Computed values

an optimally tuned hybrid (PBE-based) predicts that cubic Mg₂OsH₆ [#225] has a tuned amount of Fock exchange in the short range of 20.2 % and a spread of the WF selected for tuning of 1.88 Å².

an optimally tuned hybrid (PBE-based) predicts that monoclinic Ba₂Bi₂O₅ [#14] has a tuned amount of Fock exchange in the short range of 18.7 % and a spread of the WF selected for tuning of 1.38 Å².